| Formula | Symmetry | System | Functional | N(E) within ~0.4 eV of EF [states/eV per atom] |
|---|---|---|---|---|
| Ru7CoAl8 | Cmmm | neutral Al vacancy (next to 8 Ru), 32-atom cell | PBEsol | 0.861 |